r²SCAN+rVV10 gives amorphous Al30Si30Y26P14 oxide (remark: a learned potential made the glass) a mean Born charge (Al) of 2.74 e, a mean Born charge (O) of -1.80 e, a mean Born charge (P) of 3.52 e, a mean Born charge (Si) of 3.22 e and a mean Born charge (Y) of 3.62 e. r²SCAN+rVV10 gives melt-quenched amorphous Al-Hf-O-N (cation ratio Al:Hf = 50:50, N/(N+O) = 0.18) (remark: a learned potential made the glass) a mean Born charge (Al) of 2.88 e, a mean Born charge (Hf) of 4.68 e, a mean Born charge (N) of -2.72 e and a mean Born charge (O) of -2.27 e. r²SCAN+rVV10 predicts that amorphous La54Hf46 oxynitride with 33% N (remark: a learned potential made the glass) has a mean Born charge (Hf) of 4.36 e, a mean Born charge (La) of 4.18 e, a mean Born charge (N) of -3.22 e and a mean Born charge (O) of -2.68 e. r²SCAN+rVV10 gives melt-quenched amorphous In–Sn–S (11 at.% In, 7 at.% Sn and 82 at.% S) (remark: a learned potential made the glass) a mean Born charge (In) of 3.07 e, a mean Born charge (S) of -0.68 e and a mean Born charge (Sn) of 3.32 e.